Computed values

La2InTe in Cmcm was studied in r²SCAN, where its formation energy from the elements equals -1.3 eV atom⁻¹.

BiSb in R3m was studied in SevenNet-0 (machine-learned potential), where its formation energy from the elements equals 0.0 eV atom⁻¹.

Sr3Al in P4/mmm was studied in GGA-PBEsol, where its formation energy from the elements equals 0.0 eV atom⁻¹.

Ti2Ni2InSb in I-42d was studied in GGA-PBEsol, where its formation energy from the elements equals -0.5 eV atom⁻¹.

Within HSE, In4Al2P3Sb3 in P3m1 (remark: doubtful: it includes the strain energy of another functional's geometry) is found to have a formation energy from the elements of -0.3 eV atom⁻¹.

TaNbAsP in Imm2 was studied in r2SCAN-L, where its formation energy from the elements equals -0.8 eV atom⁻¹.

chalcopyrite AgGaTe2 was studied in BLYP+D4, where its formation energy from the elements equals -0.2 eV atom⁻¹. In the lab, AgGaTe2 (I-42d) shows a formation enthalpy of -119.6 kJ/mol, or -0.3099 eV/atom (298 K, EMF).

Within HSE, BaV2O6 in C222 is found to have a formation energy from the elements of -2.7 eV atom⁻¹. In the lab, BaV2O6 (C222) shows a formation enthalpy of -2282 kJ/mol (298 K).

Zr3SSe3Te2 in P3m1 was studied in rVV10, where its formation energy from the elements equals -1.2 eV atom⁻¹.

Ba6MoWO12 in R-3 was studied in HSE, where its formation energy from the elements equals -2.6 eV atom⁻¹.

Within PET-OMAD-S (machine-learned potential), CdHg3S2Te2 in Amm2 is found to have a formation energy from the elements of -0.2 eV atom⁻¹.

CoPt2Ni2 in I4mm was studied in SevenNet-l3i5 (machine-learned potential), where its formation energy from the elements equals -0.1 eV atom⁻¹.

Ga2AlPSb2 in Imm2 was studied in AM05 (remark: doubtful: it includes the strain energy of another functional's geometry), where its formation energy from the elements equals -0.2 eV atom⁻¹.

Within HSE, GaSiSb in P-3m1 is found to have a formation energy from the elements of 0.0 eV atom⁻¹.

Within MS-PBEl, TiRh2Zn in P4/mmm is found to have a formation energy from the elements of -0.8 eV atom⁻¹.

ZrCu2Cd in Fm-3m was studied in HSE, where its formation energy from the elements equals -0.2 eV atom⁻¹.

Within AM05, Ba3SrCa2F6 in C2/m (remark: doubtful: it includes the strain energy of another functional's geometry) is found to have a formation energy from the elements of -2.8 eV atom⁻¹.

RbAgCl2 in P4/nmm was studied in PET-OMat-S (machine-learned potential), where its formation energy from the elements equals -1.3 eV atom⁻¹.

Ba2SrCaSe4 in P2/m was studied in SevenNet-l3i5 (machine-learned potential), where its formation energy from the elements equals -2.0 eV atom⁻¹.

Zr3Ga in P63/mmc was studied in HSE, where its formation energy from the elements equals -0.3 eV atom⁻¹.

ScY2AlO6 in C2/m was studied in MACE-MPA-0 (machine-learned potential), where its formation energy from the elements equals -3.5 eV atom⁻¹.

Fe3In in Pm-3m was studied in r²SCAN, where its formation energy from the elements equals 0.1 eV atom⁻¹.

Within SOGGA, AlNbO4 in I41md is found to have a formation energy from the elements of -2.8 eV atom⁻¹.

Cs2InGaH4 in Amm2 was studied in LDA, where its formation energy from the elements equals -0.3 eV atom⁻¹.

SrPdP in I4_1md was studied in MS2, where its formation energy from the elements equals -0.9 eV atom⁻¹.

Ba2LaO3F in P4/nmm was studied in GGA-PBEsol, where its formation energy from the elements equals -3.1 eV atom⁻¹.

Within r²SCAN, CoNiB2 in Amm2 is found to have a formation energy from the elements of -0.3 eV atom⁻¹.

AcLuS3 in Cmcm was studied in r²SCAN, where its formation energy from the elements equals -2.5 eV atom⁻¹.

Within WC, SrAg2Te2 in I4/mmm (remark: doubtful: it includes the strain energy of another functional's geometry) is found to have a formation energy from the elements of -0.7 eV atom⁻¹.

Within HSE, La3YS6 in P3m1 is found to have a formation energy from the elements of -2.3 eV atom⁻¹.

Within SevenNet-0 (machine-learned potential), CsInBr3 in Imm2 is found to have a formation energy from the elements of -1.4 eV atom⁻¹.

Ga5N4As in Imm2 was studied in GGA-PBEsol, where its formation energy from the elements equals -0.4 eV atom⁻¹.